Simulation summary

VSi2 in P6222, S migration by the interstitial mechanism, on the way S takes a site of Si and pushes that atom out, at the highest saddle for diffusion in three dimensions, S next to 2 V and 3 Si by r2SCAN → vibrational energy ħω of S in the fixed host (lower of two modes across the path) 49 meV, vibrational energy ħω of S in the fixed host (higher of two modes across the path) 71 meV
TiAl3 (titanium trialuminide) in #139, migration of the S interstitial, at the highest saddle for in-plane diffusion in (001), S coordinated by 5 Al and 2 Ti, host Al displaced off lattice sites by r2SCAN → vibrational energy ħω of S in the fixed host (lower of two modes across the path) 24 meV, vibrational energy ħω of S in the fixed host (higher of two modes across the path) 60 meV
WN (tungsten mononitride) in #221, V_N–S complex, 4 W and 8 N around the sulfur atom by r2SCAN → vibrational energy ħω of S in the fixed host (lowest of three modes) 21 meV, vibrational energy ħω of S in the fixed host (middle of three modes) 66 meV, vibrational energy ħω of S in the fixed host (highest of three modes) 66 meV
Ti2N (dititanium nitride) in #136, interstitial S (S_i), most stable, S-for-N kick-out, S surrounded by 6 Ti, host N relaxed off lattice sites by r2SCAN → vibrational energy ħω of S in the fixed host (lowest of three modes) 48 meV, vibrational energy ħω of S in the fixed host (middle of three modes) 58 meV, vibrational energy ħω of S in the fixed host (highest of three modes) 58 meV